DFT results

Sc-doped polar orthorhombic Hf0.75Zr0.25O2 (Pca2₁) with Sc on 12.5% of cation sites and charge-compensating vacancies on 3.12% of O sites, no applied stress, one SQS realization with cell contents Hf21Zr7Sc4O62 by DFT (PBEsol) (remark: not checked against measurements) → BH 207 GPa, polycrystalline shear modulus in the Hill approximation 87 GPa
polar orthorhombic ZrO2 (space group Pca2_1) with 3.12% of the cations replaced by Si and 3.12% by Sn, no applied stress, one SQS realization with cell contents Zr30SiSnO64 by DFT-LDA (remark: not checked against measurements) → BH 204 GPa, polycrystalline shear modulus in the Hill approximation 99 GPa
polar orthorhombic (Pca21) HfO2 with Al on 6.25% of the cation sites and H on 3.12% of the anion sites, no applied stress, one SQS realization with cell contents Hf30Al2O62H2 by HSE06 hybrid DFT (remark: not checked against measurements) → BH 205 GPa, polycrystalline shear modulus in the Hill approximation 107 GPa
polar orthorhombic Hf0.5Zr0.5O2 (space group Pca2_1) with 6.25% of the cations replaced by Sr and 12.5% by Ta, no applied stress, one SQS realization with cell contents Hf13Zr13Ta4Sr2O64 by HSE06 hybrid DFT (remark: not checked against measurements) → BH 181 GPa, polycrystalline shear modulus in the Hill approximation 94 GPa
polar orthorhombic (Pca21) Hf0.5Zr0.5O2 with Al on 3.12% of the cation sites and P on 3.12% of the cation sites, stress-free, one quasi-random Hf15Zr15AlPO64 cell by DFT-LDA (remark: not checked against measurements; uncertain, as one strain is very soft) → BH 215 GPa, polycrystalline shear modulus in the Hill approximation 96 GPa